RuCu2Al3 (space group P4/mmm) by DFT-PBEsol => formation energy -0.42 eV/atom